- rutile cell of 8 TiO₂ formula units in which 1 Mg and 1 W occupy Ti sites, energetically preferred among sampled configurations, mechanically free, P1 structure: r2SCAN+rVV10 (remark: not checked against measurements) mean bond length of Ti 1.942 Å, shortest bond of Ti 1.819 Å, effective coordination number of Ti 5.6, largest displacement of Ti from its ideal site 0.16 Å, mean bond length of W 1.903 Å, shortest bond of W 1.822 Å
- Ti solute at the Σ3 (112)[1-10] STGB in fcc Cu, solute on the Cu site 2.5 Å away from the interface plane, boundary area of 0.63 nm² per solute atom: DFT-r2SCAN (remark: this method missed its lab check) segregation energy from a substitutional site in bulk Cu (negative if bound) 0.03 eV
- Ta(CH₃O)₄* → Ta(CH₃O)₃* + CH₃O* on Si-terminated TaSi₂(10-12): RPBE//rev-vdW-DF2 activation barrier from the adsorbed reactant 1.16 eV
- gaseous GeMe3(NSi2H6)⁺, doublet, cation of: (disilylamino)trimethylgermane: ωB97X-D3(BJ) shortest Ge-C distance (center to ligand) 1.929 Å, longest Ge-C distance (center to ligand) 1.935 Å, Ge-N distance 1.966 Å, smallest C-Ge-C angle 115 degrees, largest C-Ge-C angle 116 degrees, smallest C-Ge-N angle 102 degrees
- β-Ga2O3 [C2/m], interstitial H next to interstitial O, charge -1, C1 but nearly Cs symmetry, local vibrational mode: the 3rd highest of 5, a bend or wag of H across its bond to O: DFT-r2SCAN harmonic wavenumber 1048 cm-1, harmonic wavenumber (¹⁸O in place of ¹⁶O at the defect's O) 1046 cm-1
- monoclinic (P21/c) ZrO₂ with Gd on 3.12% and Sc on 3.12% of cation sites and compensating vacancies on 1.56% of O sites, stress-free, Zr₃₀GdScO₆₃ SQS supercell, one configuration: DFT-r2SCAN (remark: not checked against measurements) energy relative to the polar Pca21 phase -44.7 meV per formula unit
- ScF₃(100), fivefold site, ligand transfer F* + Hacac → acac* + HF, which hands acac to a top Sc atom (originally bonded to 5 F), 1.62 nm² supercell: HSE06-D3(BJ)//r2SCAN+rVV10 (remark: r2SCAN+rVV10 missed its lab check on barriers; a higher saddle may lie on the way; a lower path may exist) activation barrier (from the adsorbed state) 1.06 eV, transition-state energy (relative to the separated reactants) -0.75 eV, reverse barrier (from the adsorbed products) 1.00 eV, overall barrier (largest rise from any state to a later one, desorption included) 1.06 eV
- Si(110) with an overlayer of SiO₂, Si atom (bonded to 4 O at 1.59 to 1.63 Å; 3.4 Å from the defect's centre; 2.5 Å into the amorphous SiO2 from the interface) at interstitial H (charge -1; 0.1 Å into the Si from the interface) in a stack: HSE06 ΔSCF (remark: atoms' shifts narrowly missed their lab check; one small model of the interface; the frozen core made Si's shifts 12% too large in test molecules) core-level Si 2p binding-energy shift (relative to the same atom without the defect) -0.76 eV
- Ru_3 cluster supported on a MoSe₂ monolayer, minimum-energy configuration found, non-reacted with the surface: rev-vdW-DF2 (remark: the same calculation in r2SCAN+rVV10 missed its lab check; rests on an intact structure that is metastable against reacting with the surface) energy to detach one atom as an isolated adatom 2.18 eV
- ordered ZrSb₀.₅P₀.₅ [P6₃/mmc], r2SCAN lattice parameters and atomic positions: DFT-HSE06 mean Fermi velocity 5.59 ×10⁵ m/s
- Ge–Ge bond-breaking reaction of N(CH₃)₄⁺/OH⁻ with Ge(GeH₃)(OH)₂-GeH₃, a cluster model for germanium, in water, associative route in 1 M pre-associated etchant with 3 extra explicit solvent waters: ωB97M-V/SMD//B3LYP-D4 (remark: this method missed its lab check) electronic energy of the reactant complex relative to the separated reactants -66.9 kJ/mol, electronic energy of the first transition state relative to the separated reactants (Ge-O forms) -35.8 kJ/mol, electronic energy of the first intermediate relative to the separated reactants (adduct) -54.9 kJ/mol, electronic energy of the second transition state relative to the separated reactants (Ge-Ge breaks) -23.1 kJ/mol, electronic energy of the second intermediate relative to the separated reactants (with the bond broken and a new group on the center) -32.0 kJ/mol, electronic energy of the third transition state relative to the separated reactants (H transfer) 6.4 kJ/mol
- Si(111):H (one H atop each top-layer Si atom) at an added H coverage of 6.9 per nm², reaction 1/2 H2(g) → H(surface), 1.15 nm² supercell: RPBE//r2SCAN+rVV10 (remark: r2SCAN+rVV10 missed its lab check on metals; a rebuilt layer, which a real surface needn't reach) mean reaction energy (from zero up to this coverage) 0.21 eV, mean reaction energy (from 5.2 per nm² up to this coverage) 0.35 eV